{"compound": "cubic gold dialuminide (AuAl₂)", "space_group": "No. 225", "system": "vacancy-mediated migration of Fe, Al-site species + V_Al pair, chemical-potential range cut off by elemental precipitation or spontaneous vacancies, stability against other compounds not imposed", "method": "PBEsol on r2SCAN geometries", "remark": "the same calculation in r2SCAN missed its lab check; a lower path may be missing; diffusion in real samples may be far faster", "activation energy of diffusion with equilibrium vacancies, Au-rich [eV]": 2.06, "activation energy of diffusion with equilibrium vacancies, Al-rich [eV]": 2.74}
{"compound": "hexagonal titanium aluminum carbide Ti₂AlC", "space_group": "No. 194", "system": "vacancy-mediated migration of Na, substituting for Al, as a complex with a vacant Al site", "method": "optB86b-vdW on r2SCAN geometries", "remark": "the same calculation in r2SCAN missed its lab check; a structure wasn't relaxed in its final electronic state; diffusion in real samples may be far faster", "diffusion activation energy at the equilibrium vacancy concentration, bulk Al reference [eV]": 3.71}
{"compound": "tetragonal tungsten silicide (WSi₂)", "space_group": "No. 139", "system": "vacancy-mediated migration of Cd, Si-site species + V_Si pair, chemical-potential range cut off by elemental precipitation or spontaneous vacancies, stability against other compounds not imposed", "method": "r²SCAN", "remark": "this method missed its lab check; may not be converged with the cell's size; diffusion in real samples may be far faster", "activation energy of diffusion with equilibrium vacancies, W-rich [eV]": 2.50, "activation energy of diffusion with equilibrium vacancies, Si-rich [eV]": 2.97}
{"compound": "trigonal Ni-Al compound Ni₂Al₃", "space_group": "No. 164", "system": "vacancy-mediated migration of Nb, Ni-site species + V_Ni pair, chemical-potential range cut off by elemental precipitation or spontaneous vacancies, stability against other compounds not imposed", "method": "RPBE on r2SCAN geometries", "remark": "the same calculation in r2SCAN missed its lab check; may not be converged with the cell's size; an upper bound; diffusion in real samples may be far faster", "activation energy of diffusion with equilibrium vacancies, Ni-rich [eV]": 2.73, "activation energy of diffusion with equilibrium vacancies, Al-rich [eV]": 1.24}
{"compound": "ZrC", "space_group": "Fm-3m", "system": "Au migration by the vacancy mechanism, on Zr's site, paired with a vacancy of Zr, rich limits set by the pure elements or spontaneous vacancies, ignoring other compounds", "method": "RPBE on r2SCAN geometries", "remark": "the same calculation in r2SCAN missed its lab check; an upper bound; a lower path may be missing; diffusion in real samples may be far faster", "activation energy of diffusion with equilibrium vacancies, Zr-rich [eV]": 8.27, "activation energy of diffusion with equilibrium vacancies, C-rich [eV]": 7.40}
{"compound": "cubic trinickel silicide (Ni₃Si)", "space_group": "No. 221", "system": "vacancy-mediated migration of Pd, Ni-site species + V_Ni pair, chemical-potential range cut off by elemental precipitation or spontaneous vacancies, stability against other compounds not imposed", "method": "r²SCAN", "remark": "this method missed its lab check; an upper bound; diffusion in real samples may be far faster", "activation energy of diffusion with equilibrium vacancies, Ni-rich [eV]": 2.57, "activation energy of diffusion with equilibrium vacancies, Si-rich [eV]": 1.99}
{"compound": "ScAl", "space_group": "Pm-3m", "system": "Mo migration by the vacancy mechanism, on Al's site, paired with a vacancy of Al, rich limits set by the pure elements or spontaneous vacancies, ignoring other compounds", "method": "optB86b-vdW on r2SCAN geometries", "remark": "the same calculation in r2SCAN missed its lab check; the whole cell distorts, so it may depend on the cell's size; an upper bound; diffusion in real samples may be far faster", "activation energy of diffusion with equilibrium vacancies, Sc-rich [eV]": 3.40, "activation energy of diffusion with equilibrium vacancies, Al-rich [eV]": 4.35}
{"compound": "tetragonal niobium nitride Nb₄N₃", "space_group": "No. 139", "system": "vacancy-mediated migration of Os, Nb-site species + V_Nb pair, chemical-potential range cut off by elemental precipitation or spontaneous vacancies, stability against other compounds not imposed", "method": "r²SCAN", "remark": "this method missed its lab check; diffusion in real samples may be far faster", "activation energy of diffusion with equilibrium vacancies, Nb-rich [eV]": 4.68, "activation energy of diffusion with equilibrium vacancies, N-rich [eV]": 3.06}
{"compound": "cubic rhodium aluminide (RhAl)", "space_group": "No. 221", "system": "vacancy-mediated migration of Na, Rh-site species + V_Rh pair, chemical-potential range cut off by elemental precipitation or spontaneous vacancies, stability against other compounds not imposed", "method": "optB86b-vdW on r2SCAN geometries", "remark": "the same calculation in r2SCAN missed its lab check; an upper bound; diffusion in real samples may be far faster", "activation energy of diffusion with equilibrium vacancies, Rh-rich [eV]": 4.93, "activation energy of diffusion with equilibrium vacancies, Al-rich [eV]": 3.20}
{"compound": "cubic Mo-Al compound Mo₃Al", "space_group": "No. 223", "system": "vacancy-mediated migration of Au, Mo-site species + V_Mo pair, chemical-potential range cut off by elemental precipitation or spontaneous vacancies, stability against other compounds not imposed", "method": "optB86b-vdW on r2SCAN geometries", "remark": "the same calculation in r2SCAN missed its lab check; an upper bound; diffusion in real samples may be far faster", "activation energy of diffusion with equilibrium vacancies, Mo-rich [eV]": 5.33, "activation energy of diffusion with equilibrium vacancies, Al-rich [eV]": 5.03}
{"compound": "MoC", "space_group": "P-6m2", "system": "Fe migration by the vacancy mechanism, on C's site, paired with a vacancy of C, rich limits set by the pure elements or spontaneous vacancies, ignoring other compounds", "method": "r²SCAN", "remark": "this method missed its lab check; a lower path may be missing; diffusion in real samples may be far faster", "activation energy of diffusion with equilibrium vacancies, Mo-rich [eV]": 4.03, "activation energy of diffusion with equilibrium vacancies, C-rich [eV]": 4.46}
{"compound": "Pd2Si", "space_group": "P-62m", "system": "Ti migration by the vacancy mechanism, on Pd's site, paired with a vacancy of Pd, rich limits set by the pure elements or spontaneous vacancies, ignoring other compounds", "method": "PBEsol on r2SCAN geometries", "remark": "the same calculation in r2SCAN missed its lab check; diffusion in real samples may be far faster", "activation energy of diffusion with equilibrium vacancies, Pd-rich [eV]": 3.14, "activation energy of diffusion with equilibrium vacancies, Si-rich [eV]": 1.99}
{"compound": "MoP", "space_group": "P-6m2", "system": "Li migration by the vacancy mechanism, on Mo's site, paired with a vacancy of Mo, rich limits set by the pure elements or spontaneous vacancies, ignoring other compounds", "method": "PBEsol on r2SCAN geometries", "remark": "the same calculation in r2SCAN missed its lab check; a structure wasn't relaxed in its final electronic state; a saddle isn't fully relaxed; diffusion in real samples may be far faster", "activation energy of diffusion with equilibrium vacancies, Mo-rich [eV]": 6.37, "activation energy of diffusion with equilibrium vacancies, P-rich [eV]": 4.84}
{"compound": "hexagonal niobium(III) nitride (NbN)", "space_group": "No. 187", "system": "vacancy-mediated migration of Ca, Nb-site species + V_Nb pair, chemical-potential range cut off by elemental precipitation or spontaneous vacancies, stability against other compounds not imposed", "method": "PBEsol on r2SCAN geometries", "remark": "the same calculation in r2SCAN missed its lab check; a structure wasn't relaxed in its final electronic state; diffusion in real samples may be far faster", "activation energy of diffusion with equilibrium vacancies, Nb-rich [eV]": 6.12, "activation energy of diffusion with equilibrium vacancies, N-rich [eV]": 3.46}
{"compound": "ZrN", "space_group": "Fm-3m", "system": "Be migration by the vacancy mechanism, on N's site, paired with a vacancy of N, rich limits set by the pure elements or spontaneous vacancies, ignoring other compounds", "method": "optB86b-vdW on r2SCAN geometries", "remark": "the same calculation in r2SCAN missed its lab check; diffusion in real samples may be far faster", "activation energy of diffusion with equilibrium vacancies, Zr-rich [eV]": 3.05, "activation energy of diffusion with equilibrium vacancies, N-rich [eV]": 5.87}
{"compound": "hexagonal tantalum(III) nitride (TaN)", "space_group": "No. 187", "system": "vacancy-mediated migration of Y, Ta-site species + V_Ta pair, chemical-potential range cut off by elemental precipitation or spontaneous vacancies, stability against other compounds not imposed", "method": "r²SCAN", "remark": "this method missed its lab check; diffusion in real samples may be far faster", "activation energy of diffusion with equilibrium vacancies, Ta-rich [eV]": 6.61, "activation energy of diffusion with equilibrium vacancies, N-rich [eV]": 3.96}
{"compound": "cubic Ru-Ti compound RuTi", "space_group": "No. 221", "system": "vacancy-mediated migration of Li, Ti-site species + V_Ti pair, chemical-potential range cut off by elemental precipitation or spontaneous vacancies, stability against other compounds not imposed", "method": "optB86b-vdW on r2SCAN geometries", "remark": "the same calculation in r2SCAN missed its lab check; may not be converged with the cell's size; an upper bound; diffusion in real samples may be far faster", "activation energy of diffusion with equilibrium vacancies, Ru-rich [eV]": 5.04, "activation energy of diffusion with equilibrium vacancies, Ti-rich [eV]": 6.57}
{"compound": "Os", "space_group": "P63/mmc", "system": "Cd migration by the vacancy mechanism, on Os's site, paired with a vacancy of Os", "method": "r²SCAN", "remark": "this method missed its lab check on differences between solutes", "diffusion activation energy at the equilibrium vacancy concentration [eV]": 5.82, "Ea for diffusion at constant cv [eV]": 2.54}
{"compound": "Au", "space_group": "Fm-3m", "system": "Ag migration by the vacancy mechanism, on Au's site, paired with a vacancy of Au", "method": "PBEsol on r2SCAN geometries", "remark": "the same calculation in r2SCAN missed its lab check on differences between solutes", "diffusion activation energy at the equilibrium vacancy concentration [eV]": 1.35, "Ea for diffusion at constant cv [eV]": 0.69}
{"compound": "cubic wolfram (W)", "space_group": "No. 223", "system": "vacancy-mediated migration of Cd, substituting for W, as a complex with a vacant W site", "method": "optB86b-vdW on r2SCAN geometries", "remark": "the same calculation in r2SCAN missed its lab check on differences between solutes", "diffusion activation energy at the equilibrium vacancy concentration [eV]": 6.07, "Ea for diffusion at constant cv [eV]": 2.46}
{"compound": "MoSi2", "space_group": "I4/mmm", "system": "Ir migration by the vacancy mechanism, starting from Ir on Si's site and a vacancy of Si, whose lowest pair has Ir moved to Mo's site, rich limits set by the pure elements or spontaneous vacancies, ignoring other compounds", "method": "PBEsol on r2SCAN geometries", "remark": "the same calculation in r2SCAN missed its lab check; may not be converged with the cell's size; an upper bound; diffusion in real samples may be far faster", "activation energy of diffusion with equilibrium vacancies, Mo-rich [eV]": 1.81, "activation energy of diffusion with equilibrium vacancies, Si-rich [eV]": 2.71}
{"compound": "orthorhombic rhodium monosilicide (RhSi)", "space_group": "No. 62", "system": "vacancy-mediated migration of Al, Si-substitutional, in a pair with V_Si, axes chosen so that c > a > b, rich limits at Δμi = 0 or zero vacancy formation energy, whichever is reached first, without other compounds", "method": "PBEsol on r2SCAN geometries", "remark": "the same calculation in r2SCAN missed its lab check; diffusion in real samples may be far faster", "activation energy of diffusion with equilibrium vacancies, Rh-rich [eV]": 2.39, "activation energy of diffusion with equilibrium vacancies, Si-rich [eV]": 4.16}
{"compound": "cubic Os-Al compound OsAl", "space_group": "No. 221", "system": "vacancy-mediated migration of Be, Al-site species + V_Al pair, chemical-potential range cut off by elemental precipitation or spontaneous vacancies, stability against other compounds not imposed", "method": "optB86b-vdW on r2SCAN geometries", "remark": "the same calculation in r2SCAN missed its lab check; an upper bound; diffusion in real samples may be far faster", "activation energy of diffusion with equilibrium vacancies, Os-rich [eV]": 5.59, "activation energy of diffusion with equilibrium vacancies, Al-rich [eV]": 6.32}
{"compound": "hexagonal tungsten monocarbide (WC)", "space_group": "No. 187", "system": "vacancy-mediated migration of Ga, W-site species + V_W pair, chemical-potential range cut off by elemental precipitation or spontaneous vacancies, stability against other compounds not imposed", "method": "optB86b-vdW on r2SCAN geometries", "remark": "the same calculation in r2SCAN missed its lab check; diffusion in real samples may be far faster", "activation energy of diffusion with equilibrium vacancies, W-rich [eV]": 9.19, "activation energy of diffusion with equilibrium vacancies, C-rich [eV]": 8.70}